First-principles data

Q: What does rev-vdW-DF2 give for an ordered monolayer of the alcohol C10H5F17O (R-OH → RO* + ½ H2, R = 1H,1H,2H,2H-perfluorodecyl) on clean Co(0001) (Γ = 3.17 molecules nm⁻², 1/cell) (remark: not checked against measurements; uncertain by about 0.2 μB)?
A: The change in spin moment of the ferromagnetic slab upon adsorption is 0.0 μB per molecule.

Q: What does r2SCAN+rVV10 on rev-vdW-DF2 geometries give for an ordered monolayer of the carboxylic acid C9H18O2 (R-COOH → RCOO* + ½ H2, R = octyl) on clean Ni(111) (Γ = 3.85 molecules nm⁻², 1/cell) (remark: not checked against measurements; uncertain by about 0.2 μB)?
A: The change in spin moment of the ferromagnetic slab upon adsorption is 0.2 μB per molecule.